{"compound": "interstitial H near the interface of SiO2 on the polar faces of Al0.25Ga0.75N", "system": "2.4 Å into the amorphous SiO2 from interface 2, the N face, (000-1), of Al0.25Ga0.75N against SiO2, bonded to 1 O at charge +1, bonded to 1 Ga at charge -1", "method": "HISS", "remark": "one site in one model; its depth differs with its charge; the same calculation in HSE06 missed its lab check", "energy of the +1/-1 transition level relative to the valence-band edge of Al0.25Ga0.75N [eV]": 3.59}
{"compound": "(V_N + O) near the interface of Al0.25Ga0.75N(0001) with overlying Al2O3", "system": "d = 1.5 Å into Al0.25Ga0.75N, interface 1: Ga-polar Al0.25Ga0.75N(0001)/Al2O3", "method": "HISS", "remark": "one site in one model; the same calculation in HSE06 missed its lab check", "energy of the +1/-1 transition level relative to the valence-band edge of Al0.25Ga0.75N [eV]": 4.38}